First-principles data

- wurtzite AlN [P6_3mc, no. 186], O_N-O_N, charge -2, C1 symmetry, atom: the defect's O with the longer distance to its nearest Al, with 3 Al as neighbours: DFT-r2SCAN highest local vibrational mode (LVM) frequency with only this atom allowed to move 741 cm⁻¹, Einstein-oscillator wavenumber ν̃_E for one atom vibrating along its second-stiffest axis in an otherwise rigid lattice 584 cm⁻¹, lowest vibrational wavenumber from the single-atom partial Hessian (all other atoms frozen) 369 cm⁻¹